{"formula": "amorphous SiO2 film surface with an areal OH density of 4.1/nm²", "case": "bis(acetylacetonato)dicarbonylruthenium adsorbed on a full inhibitor layer of bis(dimethylamino)dimethylsilane (bound by SiMe2(NMe2)2 + H* → SiC4H12N* + C2H7N; 2.1 per nm²), in-plane cell area 1.45 nm²", "xc": "r2SCAN+rVV10", "remark": "one patch of a glass that a learned potential made; the slab has a lower form", "closest approach of the molecule's H to any surface O atom [angstrom]": 2.44, "elevation of the precursor's Ru above the highest non-hydrogen atom of the undisturbed layer [angstrom]": 3.0, "sum of the Bader net atomic charges over the adsorbed molecule [e]": -0.01}